{"compound": "cleavage of adsorbed CH₃CH₂C into adsorbed CH₃CHC and one H adatom on the Si-terminated (021) face of TiSi₂ in the C49 structure (lattice constants ordered a < c < b)", "method": "harmonic transition-state theory on optB88-vdW//rev-vdW-DF2", "remark": "the same calculation in rev-vdW-DF2 missed its lab check on barriers", "log10 k_fwd (s⁻¹) at 200 °C": 2.2, "log10 k_fwd (s⁻¹) at 300 °C": 4.0, "log10 k_fwd (s⁻¹) at 400 °C": 5.2, "log10 of the reverse rate constant in s⁻¹ at 300 °C, per site at unit coverages": 6.2}
{"compound": "gaseous AgCl(thf)", "system": "thf: tetrahydrofuran", "method": "PBE0-D3(BJ)", "coordination bond length Ag-Cl, central atom to ligand [angstrom]": 2.272, "coordination bond length Ag-O, central atom to ligand [angstrom]": 2.173, "intrinsic atomic orbital charge on the central Ag [e]": 0.54, "atoms-in-molecules (AIM) charge of the central Ag atom [e]": 0.52}
{"compound": "gas-phase reaction HfCpCl3 + cyclo[OSiH2OSiH2OSiH2OSiH2] → Hf(OSiH2OSiH2OSiH2OSiH2(cyclo[CHCHCHCHCH]))Cl3", "system": "second reactant: a molecular model of a siloxane ring of four Si; surface modeled: silica", "method": "PW6B95-D3(BJ)//ωB97X-D3(BJ)", "remark": "not checked against measurements; the new group bends back onto the metal, which a surface may not allow", "ΔH_rxn at 298 K [kJ mol⁻¹]": 59.2}
{"compound": "orthorhombic InCa₂", "space_group": "Pnma", "system": "r²SCAN geometry, b < a < c setting", "method": "HSE06 + Boltzmann transport with a constant relaxation time", "remark": "the same calculation in r2SCAN missed its lab check on Hall coefficients for a constant mean free path", "ordinary R_H at 295 K (H ∥ a, low-field limit, negative if electron-like) [×10⁻¹⁰ m³/C]": -9.55, "low-field ordinary Hall constant at 295 K for a field applied along the b direction (positive if hole-like) [×10⁻¹⁰ m³/C]": -1.77, "ordinary Hall coefficient R_0 in the low-field limit (T = 295 K, H ∥ c, negative for electrons) [×10⁻¹⁰ m³/C]": -12.2, "ordinary R_H at 295 K (low-field limit, directional average, negative if electron-like) [×10⁻¹⁰ m³/C]": -7.83}